1. PdSeO4 [C2/c], N dopant on an O site (NO), site 8f at 0.02 0.23 0.08: hybrid DFT (HSE06) transition level above valence band (+1/0) 0.80 eV, transition level below conduction band (+1/0) 2.50 eV, transition level above valence band (0/-1) 2.65 eV, transition level below conduction band (0/-1) 0.66 eV